Calculated properties

Formula & Symmetry & Case & Method & Energy of substitution [eV] \\
\hline
Au₂Zn₃ & P3̄m1 & palladium at the gold position, sublattice concentration 1/18 & DFT-PBEsol & -0.40 \\